{"compound": "(100) B2 LaIn surface", "system": "terminated by La over In", "method": "DFT-r2SCAN", "work function [eV]": 3.05}
{"compound": "LaPd2Ga2", "space_group": "P4/nmm", "system": "(112) surface, ending in PdGa over La2Pd2Ga2", "method": "DFT-r2SCAN", "work function [eV]": 3.72}
{"compound": "Zr5Pd9P7 (zirconium palladium phosphide)", "space_group": "Amm2", "system": "(011) surface plane, terminated by half a plane of P over Pd", "method": "DFT-r2SCAN", "work function [eV]": 4.99}
{"compound": "(100) Heusler Fe2TiSn surface", "space_group": "Fm-3m", "system": "terminated by 2 Fe over TiSn", "method": "DFT-r2SCAN", "work function [eV]": 3.98}
{"compound": "Ba5Cr5O14 (barium chromium oxide)", "space_group": "P-3m1", "system": "(10-10) surface plane, terminated by O (out of Ba2CrO2) over Ba2CrO (out of Ba2CrO2) and O", "method": "DFT-r2SCAN", "work function [eV]": 3.32}
{"compound": "Mn3Sn2Ge (manganese tin germanide)", "space_group": "P6/mmm", "system": "(10-10) surface plane, terminated by Sn over 2 Mn", "method": "DFT-r2SCAN", "work function [eV]": 4.39}
{"compound": "(001) intermetallic La5Ru2Sn surface", "space_group": "I4/mcm", "system": "terminated by 2 La over LaRu2", "method": "DFT-r2SCAN", "work function [eV]": 2.55}
{"compound": "Zr3RuO", "space_group": "Cmcm", "system": "(021) surface, ending in half a plane of Zr over Zr and Ru", "method": "DFT-r2SCAN", "work function [eV]": 3.71}